* unsupported 8-cation-layer (011) slab cleaved from ferroelectric o-HfO2 (Pca21), polar axis c, bare, faces named by its polarization as cut: r²SCAN+rVV10 (remark: not checked against measurements; the film left that phase as it relaxed, and what it became depends on the search) surface excess stress per side of the slab, parallel to the 5.22 Å cell axis (negative if compressive) -4.99 N/m, excess stress per surface transverse to the 5.22 Å cell edge (positive values tensile) 10.54 N/m, absolute in-plane excess shear stress per surface parallel to the 5.22 Å cell edge 0.02 N/m